Simulation summary

## CsScS2 (#166)
r2SCAN+rVV10 results
ΔE_f: -2.08 eV atom⁻¹

## MgWSe4 (#13)
r2SCAN meta-GGA results
ΔE_f: -0.54 eV atom⁻¹